DFT results

1. adsorbate-free m-HfO₂(1̄11), ligand transfer O* + SOF2 → O-SOF* + F*, which hands F to a top Hf atom (originally bonded to 6 O), surface area of 1.31 nm² per cell: r²SCAN+rVV10 ΔE_ZPE for the barrier measured from the adsorbed state -0.01 eV, ZPVE correction to the saddle-point energy relative to isolated reactants 0.02 eV, change in zero-point energy on adsorption, before reaction 0.03 eV, ZPE(product) − ZPE(separated reactants) 0.06 eV
2. otherwise clean Si0.5Ge0.5(001)-2×1, strained to the lattice of Si (−2.0%), reaction Ga(CH3)2* → GaCH3* + CH3* (decomposition of an adsorbed fragment; the group's CH3 moves to a surface Si atom that is three or more bonds from its site, and its Ga atom bonds to a surface Ge atom that is two bonds from its site) at the two atoms of one dimer (Si-Ga(CH3)2 and Si-CH3), 2.36 nm² cell: r²SCAN+rVV10 (remark: one random arrangement of the alloy; the reference surface isn't in its lowest form; the reference surface relaxed to a lower form) ZPE correction to Ea -0.01 eV
3. Si(100)-(2×1):H (one H per dimer atom), reaction Si-H* + Ti(C5Me5)(OMe)3 → Si-Ti(C5Me5)(OMe)2* + MeOH (ligand exchange on a hydrogen-ended surface), in-plane supercell area of 1.18 nm²: r²SCAN+rVV10 (remark: the saddle may be that of another motion) ZPE contribution to Ea (from the adsorbed state) 0.06 eV, change in zero-point energy from the separated reactants to the transition state 0.07 eV
4. clean GaP(110), reaction PH2C(CH3)3(g) → PHC(CH3)3* + H* (dissociative adsorption; PHC(CH3)3 goes to the Ga atom and H to the P atom) at two bonded surface atoms (bare Ga and bare P), 1.25 nm² cell: r²SCAN+rVV10 ZPE contribution to Ea (from the adsorbed state) -0.12 eV, change in zero-point energy from the separated reactants to the transition state -0.09 eV, ΔZPE_ads (pre-reaction state) 0.03 eV, ΔZPE_rxn (separated reactants → product) 0.00 eV
5. amorphous SiO₂ with a surface OH concentration of 4.1 × 10¹⁴ cm⁻², etch step (*O)Si(OH)3 + H2O(g) + H2O(g) → *OH + H2O(g) + Si(OH)4(g) (H2O breaking the last Si-O back bond, with a second H2O as the proton's relay; once the site has reacted with 2 H2O), Si center with Si-O distances of 1.62, 1.63, 1.63 and 1.63 Å before reaction, 1.63 Å bond cleaved, 1.45 nm² simulation cell: r²SCAN+rVV10 (remark: one patch of a glass that a learned potential made; one site of one small amorphous model; the saddle may be that of another motion; the surface is metastable, as it has a lower form) zero-point vibrational energy (ZPVE) correction to the barrier height from the adsorbed state 0.02 eV, ΔE_ZPE of the transition state vs. separated reactants 0.24 eV
6. TiN(111) with a complete O monolayer in place of the next N and H on 33% of the O sites, reaction O-H* + AlMe3 → O-AlMe2* + CH4 (first ligand exchange), A = 0.93 nm² per surface cell: r²SCAN+rVV10 ZPE(TS) − ZPE(adsorbed state) -0.11 eV, ΔE_ZPE of the TS with respect to the separated reactants -0.09 eV, zero-point vibrational contribution to ΔE_ads in the pre-reaction state 0.03 eV, zero-point correction to ΔE_rxn, from the separated reactants to the separated products -0.02 eV
7. hydroxylated monoclinic ZrO₂(001), with 7.5 bridging OH per nm², reaction O-H* + ZnEt2 → O-ZnEt* + C2H6 (first ligand exchange), in-plane supercell area of 1.07 nm²: r²SCAN+rVV10 ZPE contribution to Ea (from the adsorbed state) -0.10 eV, change in zero-point energy from the separated reactants to the transition state -0.10 eV, ΔZPE_ads (pre-reaction state) 0.00 eV, zero-point vibrational energy (ZPVE) correction to the energy of reaction, from separated reactants to separated products 0.01 eV
8. amorphous AlF3, ligand transfer F* + B(CH3)3 → CH3* + BF(CH3)2, which hands CH3 to a top Al atom (originally bonded to 5 F), 1.39 nm² cell: r²SCAN+rVV10 (remark: one site of one small amorphous model) ΔE_ZPE for the barrier measured from the adsorbed state -0.01 eV, ZPVE correction to the saddle-point energy relative to isolated reactants 0.05 eV, change in zero-point energy on adsorption, before reaction 0.06 eV, change in zero-point energy from the separated reactants to the separated products -0.01 eV
9. β-Si₃N₄(0001) (OH: 6.0 nm⁻², NH: 6.0 nm⁻²), etch step (*N)Si(OH)3 + H2O(g) → *NH + Si(OH)4(g) (H2O breaking the last Si-N back bond, with a neighbouring group of the surface as the proton's relay; once the site has reacted with 2 H2O), simulation cell of 1.50 nm²: r²SCAN+rVV10 (remark: the reference surface relaxed to a lower form; the surface is metastable, as it has a lower form) zero-point vibrational energy (ZPVE) correction to the barrier height from the adsorbed state -0.04 eV, ΔE_ZPE of the transition state vs. separated reactants 0.07 eV, vibrational zero-point correction to ΔE_ads of the unreacted molecule 0.11 eV, change in zero-point energy from isolated reactants to isolated products 0.02 eV
10. bare (101̄0) surface of wurtzite ZnO, reaction SiH2(NEt2)2 → SiH2(NEt2)* + NEt2* (dissociative adsorption), A = 1.34 nm² per surface cell: r²SCAN+rVV10 (remark: crowded by its periodic images; the saddle may be that of another motion) ZPE(TS) − ZPE(adsorbed state) -0.07 eV, ΔE_ZPE of the TS with respect to the separated reactants -0.06 eV